Calculated properties

DFT-HSE06 predicts that Ta hopping between interstitial positions in θ-Al₂O₃ (path: the lowest for long-range travel along one line, charge +2) (remark: not checked against measurements) has a migration barrier of 1.85 eV.

RPBE on r2SCAN geometries gives Sb hopping between interstitial positions in Mo₂N in I4₁/amd, no. 141 (remark: not checked against measurements; the host's order may not be its lowest; the perfect host can distort, which makes this less sure) a migration barrier (in all three dimensions) of 1.57 eV and a solution energy at the highest saddle (against bulk Sb) of 8.43 eV.

RPBE on r2SCAN geometries predicts that vanadium hopping between interstitial positions in MoC in P6̄m2, no. 187 (remark: not checked against measurements) has a migration barrier (within the (001) plane) of 1.63 eV, a upper bound on the migration barrier (in all three dimensions) of 2.93 eV and a solution energy at the highest saddle (against bulk V) of 7.96 eV.

DFT-r2SCAN predicts that diffusion of the O vacancy along the Σ3 (112)[1-10] symmetric tilt grain boundary in rock-salt MgO (defect charge state +2) (remark: this method missed its lab check; no finite-size charge correction) has a migration barrier (along [1-10]) of 1.49 eV, a migration barrier (along [11-1]) of 1.51 eV and a migration barrier in the easiest direction minus the bulk's of -0.74 eV.

RPBE gives Vac_Zr-mediated Ni_Zr diffusion in rock-salt ZrN in Fm3̄m, no. 225 (path: the lowest for long-range travel) (remark: not checked against measurements) a migration barrier of 2.44 eV.

DFT-r2SCAN predicts that Au hopping between interstitial positions in Pd₂Si in P6̄2m, no. 189 (remark: not checked against measurements; the whole cell distorts, so it may depend on the cell's size) has a migration barrier (within the (001) plane) of 3.38 eV, a upper bound on the migration barrier (in all three dimensions) of 3.44 eV and a solution energy at the highest saddle (against bulk Au) of 4.05 eV.

DFT-HSE06 gives vanadium hopping between interstitial positions in rhombohedral LaAlO₃ in R3̄c, no. 167 (path: the lowest for long-range travel along one line, charge +2) (remark: not checked against measurements) a migration barrier of 0.99 eV.

PBEsol on r2SCAN geometries gives Cr migration by the interstitial mechanism in WC in P-6m2 (remark: not checked against measurements) a migration barrier (within the (001) plane) of 2.50 eV, a upper bound on the migration barrier (in all three dimensions) of 3.73 eV and a solution energy at the highest saddle (against bulk Cr) of 10.17 eV.

DFT-PBEsol gives diffusion of the pair of substitutional P and a vacancy on Al sites along the (211) twin boundary in θ-CuAl2 (remark: not checked against measurements; a lower path may exist) a migration barrier (along [01-1]) of 1.09 eV, a migration barrier (in the plane, perpendicular to [01-1]) of 1.09 eV, a migration barrier in the easiest direction minus the bulk's of 0.26 eV and a migration barrier in the easiest direction minus the bulk's, plus the segregation energy of -0.41 eV.

DFT-r2SCAN gives W migration by the interstitial mechanism in TiSi in Pnma (axes b < c < a) (remark: not checked against measurements; a lower path may be missing) a migration barrier (along [010]) of 1.20 eV, a migration barrier (in all three dimensions) of 1.62 eV, a solution energy at the highest saddle (against bulk W) of 7.12 eV and a migration barrier as a true interstitial, never resting on a host atom's site of 0.40 eV.

DFT-r2SCAN gives Sb migration by the interstitial mechanism in Ta4N3 in I4/mmm (vacancy-ordered rock-salt structure) (remark: not checked against measurements; the ideal crystal is unstable in this method; a lower path may be missing) a migration barrier (within the (001) plane) of 4.10 eV, a upper bound on the migration barrier (in all three dimensions) of 4.88 eV and a solution energy at the highest saddle (against bulk Sb) of 12.26 eV.

optB86b-vdW on r2SCAN geometries gives Rh hopping between interstitial positions in HfB₂ in P6/mmm, no. 191 (remark: not checked against measurements) a migration barrier (within the (001) plane) of 2.93 eV, a upper bound on the migration barrier (in all three dimensions) of 3.55 eV, an energy of the true interstitial above the lowest form, where it takes a host atom's site of 2.61 eV and a migration barrier as a true interstitial, never resting on a host atom's site of 0.32 eV.

PBEsol on r2SCAN geometries predicts that Li hopping between interstitial positions in TaN in P6̄m2, no. 187 (remark: not checked against measurements) has a migration barrier (in all three dimensions) of 5.56 eV and a solution energy at the highest saddle (against bulk Li) of 8.63 eV.

DFT-HSE06 gives K hopping between interstitial positions in wurtzite BeO in P6₃mc, no. 186 (path: the lowest for long-range travel within one plane, charge +1) (remark: not checked against measurements) a migration barrier of 1.14 eV, a migration volume (positive if pressure raises the barrier) of 0.2 Å³, a slope of the migration barrier with tensile biaxial strain in the (001) plane of 243 meV/%, a slope of the migration barrier with tensile strain under uniaxial stress along [100] (minimum over orientations) of 82 meV/% and a slope of the migration barrier with tensile strain under uniaxial stress along [100] (maximum over orientations) of 109 meV/%.

DFT-r2SCAN gives vacancy-mediated migration of vanadium in Mo₃Al in Pm3̄n, no. 223 (substitutional on the Mo site, paired with V_Mo) (remark: not checked against measurements; an upper bound; activation energies built on it missed their lab check) a migration barrier (in all three dimensions) of 3.29 eV and a top of the highest hop in which the guest moves (above the lowest guest-vacancy pair) of 3.07 eV.

RPBE gives diffusion of the Ti self-interstitial in bulk rock-salt TiN (remark: not checked against measurements) a migration barrier of 0.15 eV.

rev-vdW-DF2 predicts that diffusion of the interstitial O along the coincidence interface of tetragonal MoSi2(110) with two sheets of graphene (4:13 interface supercell, layers twisted by 13.9°, graphene lattice strained 2.1% and 1.8%) (remark: the same calculation in r2SCAN missed its lab check; an idealized interface) has a migration barrier (along [-111]) of 0.43 eV, a migration barrier (in the plane, perpendicular to [-111]) of 0.43 eV, a migration barrier in the easiest direction minus the bulk's of -0.42 eV and a migration barrier in the easiest direction minus the bulk's, plus the segregation energy of -4.28 eV.

PBEsol on r2SCAN geometries predicts that Zr migration by the vacancy mechanism in TaSi2 in P6222 (on Ta's site, paired with a vacancy of Ta) (remark: not checked against measurements; an upper bound; activation energies built on it missed their lab check) has a migration barrier (along [001]) of 5.66 eV, a upper bound on the migration barrier (in all three dimensions) of 5.70 eV and a top of the highest hop in which the guest moves (above the lowest guest-vacancy pair) of 4.69 eV.

optB86b-vdW on r2SCAN geometries predicts that vacancy-mediated migration of Mg in Nb₄N₃ in I4/mmm, no. 139 (substitutional on the Nb site, paired with V_Nb) (remark: not checked against measurements; activation energies built on it missed their lab check) has a migration barrier (within the (001) plane) of 3.42 eV, a upper bound on the migration barrier (in all three dimensions) of 4.47 eV and a top of the highest hop in which the guest moves (above the lowest guest-vacancy pair) of 2.45 eV.

optB86b-vdW on r2SCAN geometries gives Sb migration by the interstitial mechanism in RhSi in Pnma (axes b < a < c) (remark: not checked against measurements) a migration barrier (along [010]) of 2.58 eV, a migration barrier (within the (100) plane) of 2.70 eV, a migration barrier (in all three dimensions) of 2.85 eV and a solution energy at the highest saddle (against bulk Sb) of 6.10 eV.

DFT-r2SCAN predicts that Zn migration by the vacancy mechanism in TaB2 in P6/mmm (on Ta's site, paired with a vacancy of Ta) (remark: not checked against measurements; the ideal crystal is unstable in this method; an upper bound; activation energies built on it missed their lab check) has a migration barrier (within the (001) plane) of 5.41 eV, a upper bound on the migration barrier (in all three dimensions) of 7.73 eV and a top of the highest hop in which the guest moves (above the lowest guest-vacancy pair) of 0.05 eV.

DFT-PBEsol gives Zn migration by the interstitial mechanism in α-quartz GeO2 in P3121 (path: the lowest for long-range travel along one line, charge +2) (remark: not checked against measurements) a migration barrier of 0.19 eV.

DFT-PBEsol predicts that diffusion of the Si vacancy along the (112)[1-10] symmetric tilt grain boundary in C11b MoSi2 (remark: not checked against measurements) has a migration barrier (along [1-10]) of 1.19 eV, a migration barrier (along [11-1]) of 1.17 eV, a migration barrier in the easiest direction minus the bulk's of 0.58 eV and a migration barrier in the easiest direction minus the bulk's, plus the segregation energy of -0.96 eV.

RPBE on r2SCAN geometries predicts that vacancy-mediated migration of Sb in ZrSi₂ in Cmcm, no. 63 (Si-site substitution with a V_Si partner, c < a < b setting) (remark: not checked against measurements; activation energies built on it missed their lab check) has a migration barrier (within the (010) plane) of 0.89 eV, a upper bound on the migration barrier (in all three dimensions) of 2.30 eV and a top of the highest hop in which the guest moves (above the lowest guest-vacancy pair) of 0.59 eV.

PBEsol on r2SCAN geometries predicts that vacancy-mediated migration of Mo in NbAl₃ in I4/mmm, no. 139 (begun from Mo on an Al site and an Al vacancy, lowest pair configuration with Mo relocated to an Nb site) (remark: not checked against measurements; an upper bound; activation energies built on it missed their lab check) has a migration barrier (within the (001) plane) of 1.58 eV, a upper bound on the migration barrier (in all three dimensions) of 1.89 eV and a top of the highest hop in which the guest moves (above the lowest guest-vacancy pair) of 1.32 eV.

RPBE on r2SCAN geometries predicts that W hopping between interstitial positions in Ni₃Si in Pm3̄m, no. 221 (remark: not checked against measurements) has a migration barrier (in all three dimensions) of 1.48 eV and a solution energy at the highest saddle (against bulk W) of 5.89 eV.

DFT-r2SCAN gives Mg hopping between interstitial positions in Nb₂N in P3̄1m, no. 162 (remark: not checked against measurements) a migration barrier (within the (001) plane) of 1.46 eV, a migration barrier (in all three dimensions) of 1.54 eV and a solution energy at the highest saddle (against bulk Mg) of 8.05 eV.

DFT-r2SCAN predicts that diffusion of the pair of substitutional Mg and a vacancy on Si sites along the (211) twin boundary in C11b WSi2 (remark: not checked against measurements) has a migration barrier (along [1-20]) of 2.16 eV, a migration barrier (along [21-5]) of 2.16 eV and a migration barrier in the easiest direction minus the bulk's of 1.32 eV.

RPBE predicts that diffusion of the pair of substitutional S and a vacancy on Rh sites along the Σ5 (310)[001] symmetric tilt grain boundary in CsCl-type RhAl (remark: not checked against measurements; a path might leave an antisite behind) has a migration barrier (along [1-30]) of 4.39 eV, a migration barrier in the easiest direction minus the bulk's of -1.27 eV and a migration barrier in the easiest direction minus the bulk's, plus the segregation energy of -3.42 eV.

PBEsol on r2SCAN geometries predicts that Al migration by the vacancy mechanism in OsAl in Pm-3m (self-diffusion) (remark: not checked against measurements; activation energies built on it missed their lab check) has a migration barrier (in all three dimensions) of 3.78 eV.

PBEsol on r2SCAN geometries gives Ru hopping between interstitial positions in TiSi₂ in Cmcm, no. 63 (lattice constants a < c < b) (remark: not checked against measurements) a migration barrier (along [100]) of 3.23 eV, a upper bound on the migration barrier (within the (010) plane) of 3.32 eV, a upper bound on the migration barrier (in all three dimensions) of 4.51 eV and a solution energy at the highest saddle (against bulk Ru) of 4.40 eV.

PBEsol on r2SCAN geometries gives In hopping between interstitial positions in ZrC in Fm3̄m, no. 225 (remark: not checked against measurements) a migration barrier (in all three dimensions) of 3.68 eV, a solution energy at the highest saddle (against bulk In) of 11.71 eV, an energy of the true interstitial above the lowest form, where it takes a host atom's site of 2.29 eV and a migration barrier as a true interstitial, never resting on a host atom's site of 1.39 eV.